Calculated properties

When tetragonal TmAsSe [P4/nmm] (gap: HSE06, wavelength: 248, period: 100, width: 30, height: 225) is calculated with Meep, on r2SCAN+rVV10, the extinction ratio of the wire-grid polariser at a wavelength of 248 nm is 60.1 dB and the wire-grid transmittance T at λ = 248 nm is 27 %.

When monoclinic Mg2ZnS3 [Cc] is calculated with derived from AMSET without the carriers' screening of phonons (r2SCAN's bands fitted to HSE06's, with spin-orbit coupling), and from the phonons' Boltzmann equation (r2SCAN+rVV10), the n-type zT_max at 600 K with κ_lat extrapolated from 300 K is 0.029.

We ran G₀W₀@r2SCAN, with spin-orbit coupling where it matters, averaged at 300 K, over all directions on hexagonal SrIn2P2 [P63/mmc] and found that its average hole effective mass (G0W0) is 0.203 m0.

When ZnAlBS4 [I-4] is calculated with r²SCAN, the bulk modulus B0 is 69 GPa.